DFT results

[GGA-PBE] orthorhombic TiRuO4 (010) surface in Cmmm, #65, 10.0 Å film: net moment = 0.25 μB/atom